DFT results

otherwise adsorbate-free GaN(10-10) surface, reaction H* + H* → H2(g) (recombinative desorption) at two top atoms that face each other across a trough (Ga-H and N-H), 1.32 nm² supercell
functional: HSE06-D3(BJ)//r2SCAN+rVV10
remark: not checked against measurements
net reaction energy to the desorbed, separated products: 1.52 eV
reaction energy to the adsorbed products, before desorption: 1.34 eV
desorption energy E_des (gaseous product): 0.19 eV

NbCl5 adsorbed on Si-terminated NbSi2(10-12) precovered with 6.5 CH3 per nm², 1.53 nm² cell
functional: RPBE//rev-vdW-DF2
remark: the same calculation in rev-vdW-DF2 missed its lab check on clean surfaces; the surface itself rearranges; includes a transfer of charge that depends on the cell, and is probably overstated; it may split as it lands; may include a further rebuilding of the surface; the clean surface was searched harder than the layer; it binds differently on the clean surface
E_ads − E_ads(clean surface), positive if weaker: 0.77 eV